According to LAK + Boltzmann transport with a constant mean free path, LuNi2Si2 [#139] (r2SCAN structure) (remark: not checked against measurements) has a three-axis average of the transverse orbital MR at a field-mean free path product of 100 T nm of 0.89 %, a three-axis average of the transverse orbital MR at a field-mean free path product of 1000 T nm of 24 %, a longitudinal orbital MR (three-axis average, field × mean free path = 100 T nm) of 0.49 % and a longitudinal orbital MR (three-axis average, field × mean free path = 1000 T nm) of 13 %.

According to r²SCAN+rVV10, the reaction Ge-O + H2O → Ge-OH + H-O of one molecule with one Ge-O bond in GeO2 with an amorphous structure (at one 1.75 Å bond picked as typical, with the attacked Ge bonded to 4 O, and the leaving O to 2 Ge at an angle of 132° to the bond) (remark: barely checked against measurements; a learned potential made the glass; probably about 0.2 eV too low, to judge by coupled cluster on molecules; the attacked bond doesn't fully break) has a transition-state energy relative to the gas-phase molecule and pristine glass of 0.65 eV.

According to vdW-DF2, AlMe3 adsorbed on θ-TaN(0001), with a full layer of NH in the places of the next N (coverage 1.12 per nm², intact) (remark: not checked against measurements; an idealized termination; counts from the monomer, though the vapour can be largely dimers) has an adsorption energy (negative if bound) of -0.37 eV.

At the r2SCAN meta-GGA level, an extra W atom in amorphous Ta2N (relaxed from the largest voids, mean over sites) (remark: a learned potential made the glass) shows a q_Bader(W) at the energy minimum of 0.11 e, a volume assigned to tungsten at rest by Bader partitioning of the charge density of 17.4 Å³, a m_W at the local minimum of 0.0 μ_B and an equilibrium distance between W and the closest atom of 2.06 angstrom.